First-principles data

anisotropic Eliashberg theory in r2SCAN run on Pd₂In₃ (space group #164) finished: Tc (anisotropic Eliashberg, r2SCAN) = 0.0 K
anisotropic Eliashberg theory in r2SCAN run on Nb₄SiC₃ MAX phase finished: Tc (anisotropic Eliashberg, r2SCAN) = 11.0 K